Simulation summary

At the DFT (r2SCAN) level, zirconium silver nitride (Zr₃AgN) (Pm-3m) shows a formation energy of -0.83 eV per atom. According to r²SCAN+rVV10, COS (R3m) has a formation energy of -0.53 eV per atom. At the DFT (r2SCAN) level, Pb₂P₃O₁₀ (Cm) shows a formation energy of -2.04 eV per atom. At the DFT (r2SCAN) level, Au2CdIn2 (P63/mmc) shows a formation energy of -0.25 eV per atom. According to DFT (r2SCAN), BaZn(SeO₃)₂ (P2₁/c) has a formation energy of -1.63 eV per atom. According to DFT (r2SCAN), Al₄C₂SeS (P2₁) has a formation energy of -0.65 eV per atom. According to DFT (r2SCAN), D019 Ti₃In has a formation energy of -0.18 eV per atom. According to DFT (r2SCAN), hafnium zirconium carbide (HfZr₄C₄) (C2/m) has a formation energy of -0.96 eV per atom. At the HSE06+D3 level, CaP (P-62m) shows a formation energy of -1.28 eV per atom. According to r²SCAN+rVV10, sodium actinium sulfide (NaAcS₂) (I4₁/amd) has a formation energy of -2.11 eV per atom. According to DFT (r2SCAN), strontium aluminum oxide (Sr₃Al₂O₆) (I4/mmm) has a formation energy of -3.18 eV per atom. When Sr3Al2O6 (Pa-3) is measured, the formation enthalpy is -3544.7 kJ/mol (298 K). At the r²SCAN+rVV10 level, InGaSeS (R3m) shows a formation energy of -0.68 eV per atom. At the r²SCAN+U+rVV10 level, dehydrated dioptase (CuSiO₃) shows a formation energy of -2.12 eV per atom. According to DFT (r2SCAN), LaMgAg intermetallic (P-62m) has a formation energy of -0.27 eV per atom. According to rev-vdW-DF2, Ta(NS₂)₈(AsF₆)₇F₆ (C2/m) has a formation energy of -1.54 eV per atom. At the DFT (r2SCAN) level, zirconium tantalum antimonide (ZrTaSb) (I4/mmm) shows a formation energy of -0.54 eV per atom. At the DFT (r2SCAN) level, CeGa2Al2 (I4/mmm) shows a formation energy of -0.51 eV per atom. According to DFT (r2SCAN), Ag7Cd4InGe4S16 (P1) has a formation energy of -0.43 eV per atom. At the hybrid DFT (HSE06) level, CuGeSiAs₃ (Cm) shows a formation energy of -0.08 eV per atom. According to r²SCAN+rVV10, LiHg2GaS4 (I-42m) has a formation energy of -0.69 eV per atom. According to DFT (r2SCAN), Ni3ZnGa3 (Ia-3d) has a formation energy of -0.39 eV per atom. According to DFT (r2SCAN), strontium zirconium niobium carbide (SrZr₈Nb₇C₁₆) (P-1) has a formation energy of -0.69 eV per atom. According to DFT (r2SCAN), silver magnesium aluminum sulfide (AgMg₂AlS₄) (I-42m) has a formation energy of -1.29 eV per atom. According to r²SCAN+rVV10, Ca2SbH (P4/nmm) has a formation energy of -1.07 eV per atom. At the HSEsol level, titanium tin oxide (TiSn₂O₄) (P4₂/mbc) shows a formation energy of -2.13 eV per atom. According to r²SCAN+rVV10, defect chalcopyrite HgGa₂S₄ has a formation energy of -0.68 eV per atom. According to DFT (r2SCAN), TmPt7 (Fm-3m) has a formation energy of -0.56 eV per atom. According to DFT (r2SCAN), BaB₂S₃O₁₃ (Pnma) has a formation energy of -1.99 eV per atom. According to DFT (r2SCAN), Ag₁₆CuCd₈Si₇O₃₂ (P1) has a formation energy of -1.34 eV per atom. At the r²SCAN+D4 level, Sb₂TeSe₂ (R3m) shows a formation energy of -0.23 eV per atom. According to r²SCAN+rVV10, BaGeTeO₆ (P312) has a formation energy of -2.02 eV per atom. At the hybrid DFT (HSE06) level, strontium platinum titanium oxide (Sr₂PtTiO₆) (I4/m) shows a formation energy of -2.42 eV per atom.